Computed values

Q: What does DFT (PBEsol) give for the (001) surface of Ca4O3F2 (C2/m) (t_film = 14.3 Å)?
A: The electron affinity (EA) is 1.18 eV.

Q: What does HSE06 hybrid DFT give for neutral V_Zn (site 4 of 6) in Zn8SSe7 (P1) (32-atom host supercell, chemical potentials taken from the elemental phases) (remark: doubtful: it includes the strain energy of another functional's geometry)?
A: The formation energy E_f is 4.38 eV.